Computed values

We ran r²SCAN+rVV10 on r²SCAN geometries on an extra Mo atom in amorphous Al2O3 (charge +3, Fermi level at mid-gap, mean over cells' lowest sites) (remark: not checked against measurements; a learned potential made the glass; the glass settled further in some cells) and found that its dissolution energy relative to bulk Mo is 2.07 eV and its solution energy referenced to the isolated Mo atom is -3.92 eV.
We ran PBEsol on rescaled r²SCAN geometries on a pair of O atoms occupying interstitial sites in Ru (P6₃/mmc, hexagonal) (supercell: 96 sites, separation: 3.10 Å, shared host neighbors: none, Ru neighbors of each O: 4) (remark: not checked against measurements; the interaction reaches far, so further shells and periodic images may matter) and found that its binding energy of the complex (positive if association is favoured) is 0.418 eV.
We ran r²SCAN on r²SCAN+rVV10 geometries on the adsorbed product of the step O-Si(OEt)3* + H2O → O-Si(OH)(OEt)2* + EtOH (earlier: Si(OEt)4 binds at O-H and loses OEt as EtOH) on SiO₂ (amorphous, 4.1 surface OH per nm²) (at a coverage of 0.69/nm²) (remark: one small patch, and a learned potential made the glass; the surface is metastable, as it has a lower form; the product may have lower forms) and found that its change in vacuum level on adsorption (after minus before) is -0.04 eV.
When Ir on Pt's site beside a vacancy of S in free-standing monolayer 1T-PtS2 is calculated with HSE06 (remark: not checked against measurements), the E_bind (neutral pair from neutral constituents, energy released on pairing) is 0.43 eV.
When the gas-phase dissociative electron attachment e⁻ + Y(vinyl)Cl2 → Y(vinyl)Cl + Cl⁻ is calculated with r²SCAN-D4//ωB97X-D3(BJ) (remark: not checked against measurements), the 0 K thermochemical threshold energy is 1.81 eV.
We ran r²SCAN+rVV10 on one H2O molecule on free-standing pristine monolayer InSe (permeation TS) (remark: bonds of the sheet break open; within the noise) and found that its real wavenumber along the path with the sheet held still is 61 cm-1.
We ran r2SCAN on a C-for-Si substitution paired with a P-for-Si substitution in beta-Si₃N₄ (net charge -3 e) and found that its average Bader charge of 2 N atoms 1.7 Å from the defect center is -1.86 e, its N Bader charge (one atom, 1.8 Å from the defect center) is -2.16 e, its average Bader charge of 2 N atoms 2.4 Å from the defect center is -2.25 e, its Si Bader charge (one atom, 2.5 Å from the defect center) is 3.06 e, its Si Bader charge (one atom, 2.6 Å from the defect center) is 3.06 e and its N Bader charge (one atom, 2.9 Å from the defect center) is -2.21 e.
When surface fragment Al(Me-amd)(CH₃)₂ on the Al/Ni-terminated (110) face of NiAl (Me-amd: N,N'-dimethylacetamidinate) is calculated with detailed balance with unit sticking on r²SCAN+rVV10//rev-vdW-DF2 (remark: the same calculation in rev-vdW-DF2 missed its lab check on binding energies), the log10(k_des/s⁻¹) at 200 °C is 5.5, the log10(k_des/s⁻¹) at 300 °C is 8.2 and the log10(k_des/s⁻¹) at 400 °C is 10.0.
We ran harmonic transition-state theory on RPBE//rev-vdW-DF2 on the ligand-elimination step CoCl* + H* → Co* + HCl* on Co(0001) (remark: probably too high; no saddle, and the path may rise further) and found that its log10 of the forward reaction rate per site in s⁻¹ at unit coverages and 200 °C is -4.7, its log10 of the forward reaction rate per site in s⁻¹ at unit coverages and 300 °C is -1.2, its log10 of the forward reaction rate per site in s⁻¹ at unit coverages and 400 °C is 1.3 and its log10 of the backward rate constant in site⁻¹ s⁻¹ at 300 °C and unit coverages is 13.1.
When a Si-for-Ga substitution paired with interstitial H in cubic GaP (lowest-energy configuration for each charge state) is calculated with HSE06 (remark: the pair may not be bound; not checked against measurements), the relaxation volume for q = +2, EF at the VBM is 9.5 Å3, the V_rel (q = +2, EF = CBM) is 3.2 Å3, the (dE_f/dε_∥)_min over orientations, (001) biaxial strain, tension positive, q = +2, EF = E_VBM is -79 meV/%, the upper bound over defect orientations of the formation energy change per unit tensile biaxial strain in the (001) plane, charge +2, Fermi level at VBM is -50 meV/%, the minimum ∂E_form/∂ε over orientations, uniaxial tension along [110] with lateral relaxation, charge state +2, Fermi level at Ev is -64 meV/% and the formation energy change per unit tensile strain under [110] uniaxial stress, highest value over orientations, q = +2, EF at the valence band maximum is -12 meV/%.
We ran optB88-vdW//rev-vdW-DF2 on the reaction NiI* → Ni* + I* on Ni-terminated δ-Ni2Si(100) (axes b < a < c) (remark: this method puts whole depositions too far uphill) and found that its reaction energy for separately adsorbed reactants and products is 0.15 eV.
When gaseous ZnFCl (name: chlorofluorozinc) is calculated with B2GP-PLYP-D3(BJ)//ωB97X-D3(BJ), the vertical ionization potential is 12.13 eV.